At the PET-OMAD-S (machine-learned potential) level, SnTe2 (space group P-3m1) (remark: without LO-TO splitting) shows a top zone-centre optical mode of 172 cm⁻¹. At the SevenNet-l3i5 (machine-learned potential) level, tetragonal Al3Ni2Ru (space group No. 123) shows an average volume per atom of 13 Å3/atom.